First-principles data

[TASK] interstitial H near the interface of nitrided SiO2 on 4H-SiC(11-20), 3.8 Å into the 4H-SiC from interface 2, bonded to 1 C + 1 Si at charge +1, bonded to 3 Si at charge -1 (remark: one site in one model; the same calculation in HSE06 missed its lab check): effective electron correlation energy, U_eff, of the defect in charge state 0 = -1.60 eV